1. V2Te3 (C2/m): LDA density of states N(E) averaged over approximately EF ± 0.2 eV 0.645 states/eV per atom
2. La3YGa4 (P4/mmm), neutral lanthanum vacancy (V(La)) (8-fold site), 32 atoms per supercell: HSE06 density of states N(E) averaged over approximately EF ± 0.4 eV 0.508 states/eV per atom
3. Ru5Pt4 (I4/mmm), (110) facet, 11.5 Å slab: PET-OMAD-S (machine-learned potential) γ_surf 2.29 J/m²
4. Hf2Pt9Ga (P4/mmm), neutral hafnium vacancy (V(Hf)), 24 atoms per supercell: HSE06 density of states N(E) averaged over approximately EF ± 0.4 eV 0.532 states/eV per atom